Calculated properties

At the DFT-r2SCAN level, N_O in a-InGaZnO4 (cooling rate 270 K/ps) (at an O site originally bonded to Ga at 1.88 Å, In at 2.08 Å, Zn at 2.28 Å, In at 2.36 Å, Fermi level at the conduction band minimum, against ½N2 and ½O2) (remark: a learned potential made the glass; not checked against measurements, and a related check on crystals missed; one site in one model) shows a formation energy in charge state -1 of 3.80 eV.